At the DD-r²SCAN level, the hafnium–magnesium complex (Hf_{Si}–Mg_{Si}) in β-Si3N4 (space group P63/m) (net spin 1 μB at charge +1 and 0 μB at charge 0, in a metastable form at charge 0) (remark: from an extrapolated curve; such values missed their lab check) shows a structural relaxation energy of the q = +1 state from the atomic positions of the q = 0 state of 0.80 eV and a Huang-Rhys parameter for charge state +1, from the relaxed geometry of charge state 0 of 12.

At the harmonic transition-state theory on rev-vdW-DF2 level, CH3CH2I* → C2H5* + I* on EtCp-precovered Rh(111) (1.9 EtCp/nm²) (1.57 nm² cell) (remark: this method missed its lab check on clean surfaces' barriers; any barrier to entering the layer is left out) shows a log10(reaction probability per collision from the gas) at 300 °C, site blocking by the layer ignored of 0.0.

According to PBE0-D3(BJ)//ωB97X-D3(BJ), the homogeneous gas-phase protolytic reaction between SiCl(CH3)(NH2)2 and NH3 producing SiCl(NH2)3 and CH4 has an enthalpy change from reactants to products at 298 K of -61.4 kJ/mol.

According to harmonic transition-state theory on optB88-vdW//rev-vdW-DF2, cleavage of one Al–CH3CH(CH2)CH3 bond in adsorbed Al(CH3CH(CH2)CH3)3 to give Al(CH3CH(CH2)CH3)2* + CH3CH(CH2)CH3* on the Al-terminated RuAl(100) slab precovered by 3.7 Cl atoms per nm² (1.61 nm² cell) (remark: the same calculation in rev-vdW-DF2 missed its lab check on clean surfaces' barriers; may be too fast, as any rise to the separated fragments isn't counted) has a log₁₀ of the forward rate constant kf (s⁻¹) at 200 °C of 5.9, a log₁₀ of the forward rate constant kf (s⁻¹) at 300 °C of 7.2, a log₁₀ of the forward rate constant kf (s⁻¹) at 400 °C of 8.1 and a log10(reaction probability per collision from the gas) at 300 °C, site blocking by the layer ignored of 0.0.

At the PBEsol ΔSCF on r²SCAN+rVV10 geometries level, a surface Ni atom (bonded to 4 Si, and to Sn of the adsorbate; 0.1 Å above the adsorbate-free surface's top heavy atom) beside reacted Sn(NMe2)4 (split into C6H18N3Sn (on Ni and Si) and C2H6N (on Si)) on clean NiSi(010) slab (Miller indices referred to the Pnma cell with b shortest) (coverage 0.44 per nm²) (remark: its lab check passed, but had no case like this; the thin slab distorts; the surface is metastable, as it has a lower form; its calibration, in a metal, may not carry over; other products may be lower) shows a Ni 2p3/2 binding energy (referenced to the Fermi level, calibrated to one measured line) of 853.16 eV.

According to rev-vdW-DF2, AlH3(N(CH3)3) adsorbed on Al/Sc-terminated Al3Sc(111) precovered with 2.5 acac per nm² (2.03 nm² cell, acac: acetylacetonate) (remark: it may split as it lands) has a nearest-neighbour distance from adsorbate Al to surface Al of 2.62 Å, a closest Al(ads)–Sc(surf) contact of 2.83 Å, a closest H(ads)–Sc(surf) contact of 2.15 Å, a closest H(ads)–Al(surf) contact of 1.87 Å, an aluminum–nitrogen bond length in the adsorbate of 2.07 Å and a longest C–N bond in the adsorbed species of 1.49 Å.

According to LAK on r²SCAN geometries, an O atom (bonded to 2 In and 2 Zn at 1.99 to 2.43 Å) in In-Zn-O in the amorphous phase (In:Zn at. ratio 1:3) (defect-free, quenched sample 5) (remark: such values missed their lab check; a learned potential made the glass) has an electric quadrupole coupling constant C_Q of the O-17 nucleus of -1.90 MHz.

According to r²SCAN on HSE06 geometries, the nitrogen–sodium complex (N_{O}–Na_{i}) in quartz (SiO2) (space group P3221) (charge -1, spin 1/2, about C1 symmetry, nucleus: O with 2 Si at 1.63 Å, 4.08 Å from the atom with the most spin) (remark: this charge is never the stable one; in a test radical the isotropic part was over 25% off the all-electron value) has an isotropic part of the ¹⁷O hyperfine tensor of -13.8 MHz and an electron–nuclear dipolar coupling constant T for ¹⁷O (A∥ = A_iso + 2T) of -0.85 MHz.